Y2PtGe3 (Fmmm) by r²SCAN → L* (CIELAB colour) 77, a* value 0.00, colour coordinate b* 3, C* (CIELAB color) 3
Mg8Rh2Bi3 (Cmmm) by r²SCAN → L* (CIELAB colour) 79, a* value 0.00, colour coordinate b* 5, C* (CIELAB color) 5
tetragonal W8Cr (I4/mmm, tetragonal) by r²SCAN → L* (CIELAB colour) 80, a* value 1, colour coordinate b* 2, C* (CIELAB color) 2
tetragonal La2Cu4AlSn3 (P-4m2, tetragonal) by r²SCAN → L* (CIELAB colour) 77, a* value -2, colour coordinate b* 4, C* (CIELAB color) 4
Hf2CuGa3 (Cm) by r²SCAN → L* (CIELAB colour) 74, a* value 2, colour coordinate b* -2, C* (CIELAB color) 3
Ca2ZnSn (Fm-3m) by r²SCAN → L* (CIELAB colour) 78, a* value 3, colour coordinate b* 1, C* (CIELAB color) 3
monoclinic Sc3ZrTi2N6 (C2/m, monoclinic) by r²SCAN → L* (CIELAB colour) 50, a* value 16, colour coordinate b* 0.00, C* (CIELAB color) 16
BaRh5As2 (Immm) by r²SCAN → L* (CIELAB colour) 80, a* value 1, colour coordinate b* 2, C* (CIELAB color) 3